Calculations on F at the Σ11 (332)[1$\bar{1}$0] symmetric tilt grain boundary in fcc Cu (0.83 solutes per nm² of boundary) with RPBE (remark: the same calculation in r2SCAN missed its lab check) yield a segregation energy at the most stable site, relative to the most stable site in bulk Cu (negative = bound) of -0.71 eV.
Calculations on S interface diffusion at the Cu(111) ∥ TaN(0001) CSL interface (WC-type TaN, N termination) (4:3 lattice match, 30° rotation, strains of -0.6% and -0.6% in TaN) with PBEsol (remark: the same calculation in r2SCAN missed its lab check; an idealized interface) yield a segregation energy from the Cu lattice interior, most stable bulk site as reference (negative = stable segregation) of -0.15 eV.